| formula | symmetry | case | method | remark | result |
|---|---|---|---|---|---|
| NaNCO | R3m, rhombohedral | biaxially strained by +1.2% in the (0001) plane | PBEsol | - | electron effective mass m* 0.65 m_e |
| indium telluride (In7Te) | Fm-3m, cubic | uniaxially strained by -0.75% along [110] | r2SCAN | doubtful: the k-mesh, or the interpolation on it, may be too coarse | atomic volume 27.7 A^3/atom |
| Co-Ag-Cu compound Co2Ag3Cu3 | Amm2, orthorhombic | [010]–[001] shear strain: +3% | HSE06 | - | calculated bandgap energy 0.00 eV |
| W-Ag-Ni compound WAg2Ni2 | C2/m, monoclinic | biaxially strained by -2% in the (001) plane | PBEsol | - | near-Fermi-level density of states (DOS, window half-width ≈ 0.2 eV) 0.368 states/eV per atom; E_strained − E_unstrained 6.676 meV/atom; average in-plane normal stress (+ tensile, − compressive) -3.324 GPa |
| AlBPSb | Pm | - | MS-B86bl | - | near-Fermi-level density of states (DOS, window half-width ≈ 0.2 eV) 0.091 states/eV per atom |
| ZnN4H8Cl2 | C2/m, monoclinic | - | DD-r2SCANH | - | calculated bandgap energy 7.97 eV |
| Sn2Zr2S7Se | P3m1 | - | HSE03 | - | calculated minimum direct band gap 1.694 eV; median ħω of optical transitions 5.482 eV |
| In6N3PAs2 | P3m1, trigonal | ordered P3m1 structure with 8% unlike-atom pairs | r2SCAN | - | atomic volume 21.1 A^3/atom |